Crystal & Symmetry & Functional & Magnetization M [μB/atom] \\
\hline
Sc2SnO5 & C2/c & r2SCAN+rVV10 & 0.00 \\
BaCrRuH6 & P43 & DFT (r2SCAN) & 0.00 \\
Ta3CN & P3m1 & DFT (r2SCAN) & 0.00 \\
TaZn & Pnma & DFT (r2SCAN) & 0.00 \\